Calculated properties

Task: estimate the SOGGA result for MgCdB4C4 (P2/m) (remark: doubtful: the cell and its end members may not have kept one structure).
Answer: energy of mixing from MgB2C2 and CdB2C2 in the Pnnm structure 7.189 meV/atom